DFT results

- AuIn2 (P4/mmm): r²SCAN (ρλ)_c 13.62 10⁻¹⁶ Ω m²
- tetragonal ZnZr3Ti2 (#123): r²SCAN (ρλ)_c 17.75 10⁻¹⁶ Ω m²
- tetragonal ZrNbV2Ge2 (#99): r²SCAN (ρλ)_c 35.54 10⁻¹⁶ Ω m²
- monoclinic Cu4Ni (#12): GGA-PBEsol (remark: doubtful: it relaxed to a cell whose proportions differ from the given one's by over 8%) (ρλ)_c 7.884 10⁻¹⁶ Ω m²
- Pt3Au2 (P-3m1): r²SCAN (ρλ)_c 8.551 10⁻¹⁶ Ω m²
- tetragonal GaGe (#129): GGA-PBEsol (ρλ)_c 5.303 10⁻¹⁶ Ω m²
- hexagonal ordered Zr0.5Ti0.5B2 (#191): r²SCAN (ρλ)_c 29.78 10⁻¹⁶ Ω m²
- rhombohedral VW2N3 (#155): r²SCAN (ρλ)_c 6.084 10⁻¹⁶ Ω m²
- tetragonal Cd2ScGe (#123): r²SCAN (ρλ)_c 15.07 10⁻¹⁶ Ω m²
- trigonal LaPt2CuSi2 (#164), fixed LaPt2PdSi2 cell: GGA-PBEsol (ρλ)_c 19.56 10⁻¹⁶ Ω m²
- Ta3TiN2 (P3m1): r²SCAN (ρλ)_c 8.406 10⁻¹⁶ Ω m²
- tetragonal CdTi2Mo (#123), fixed MgTi2Mo cell: r²SCAN (ρλ)_c 12.16 10⁻¹⁶ Ω m²